VASP (LDA) gives 60 nm of Ge with 1×10²⁰ cm⁻³ As on 1×10¹⁸ cm⁻³ Ga, after 0.06 s at 800 °C an active surface doping concentration of 5.68 10¹⁹ cm⁻³. r2SCAN gives NaCsO (space group P4/nmm) an average volume per atom of 21.4 Å3/atom. HSE (33% exact exchange) defect energies in mass action predicts that arsenic-doped ZnTe with a dopant concentration of 10^18.2 cm⁻³, annealed at 250 °C after growth at 500 °C, an anion share of 0.51 and a hydrogen partial pressure of 10^−1 bar has a log₁₀(p/cm⁻³) of 18.03. r2SCAN gives CdPd2La2 (301) (space group P4/mbm) a γ_surf of 1.00 J/m^2. RPBE predicts that RuCo2Zr3Sb3 (001) (space group I-4m2) (remark: on (001), nearest to Ru) has a dissociative chemisorption energy of CH4 with fragments on neighbouring sites at the RPBE level of 0.53 eV. RPBE predicts that Ni2Th3B2C3 (001) (space group I4/mmm) has an Ead of C using RPBE of 1.43 eV, an Ead of O using RPBE of -0.97 eV and a ΔE_C* − ΔE_O* (RPBE) of 2.39 eV. VASP (PBEsol with hybrid band edges) gives a crystal of WSe2 grown at anion share 0.6 and a temperature of 900 °C, with tantalum doping of 10^19.9 per cm³ (remark: an upper limit) a log10 of the number of compensating elementary charges per cm³ of 12. PBE predicts that RhLu (space group Pm-3m) has a formation energy from the elements of -0.93 eV/atom. r2SCAN predicts that RhOs2LaB2 (021) (space group Cmmm) has a γ_surf of 2.00 J/m^2. GW (G0W0 from r²SCAN) predicts that Al4GeO18As4 (space group P1) (start: r²SCAN) has a calculated band gap Eg of 6.91 eV. r2SCAN gives Ga2Pd6Pr3 (space group Fmm2) a formation energy from the elements of -0.81 eV/atom. r2SCAN gives Cr3WB4 (space group Imm2) a maximum atomic magnetic moment μ_max of 1.05 μ_B, a saturation magnetization of 0.00 T, an absolute DOS spin polarization at EF of 0.0 % and an energetic preference for ferromagnetism over the lowest-lying alternative ordering of -32 meV per magnetic atom.